Task: estimate the r²SCAN ΔSCF on r²SCAN+rVV10 geometries result for a surface Si atom (bonded to Cl and 3 Si; 1.9 Å below the surface's top heavy atom; one of 8 alike) of Cl–Si(100)(2×1) with one Si–Cl bond per dimer atom.
Answer: core-level Si 2p3/2 binding energy (from the vacuum level, calibrated to one measured line) 105.80 eV, core-level Si 2p3/2 binding-energy shift (relative to the substrate's own line) 0.87 eV, initial-state part of the Si 2p3/2 shift (relative to the substrate's own line) 0.64 eV and final-state (screening) part of the Si 2p3/2 shift (relative to the substrate's own line) 0.23 eV

Q: What does r²SCAN ΔSCF on r²SCAN+rVV10 geometries give for a surface Si atom (bonded to 4 O, and to S of the adsorbate; 1.5 Å below the adsorbate-free surface's top heavy atom) beside intact adsorbed H2S on dehydrated a-SiO2 (strained, exposed Si sites, 1.4 free OH nm⁻²) (surface coverage 0.69 nm⁻²) (remark: its lab check passed, but had no case like this; one small patch, and a learned potential made the glass; the surface is metastable, as it has a lower form)?
A: The core-level Si 2p3/2 binding energy (from the vacuum level of the adsorbate-free surface, calibrated to one measured line) is 109.51 eV, the core-level Si 2p3/2 binding-energy shift (relative to the substrate's own line) is 0.70 eV, the initial-state part of the Si 2p3/2 shift (relative to the substrate's own line) is 1.04 eV and the final-state (screening) part of the Si 2p3/2 shift (relative to the substrate's own line) is -0.34 eV.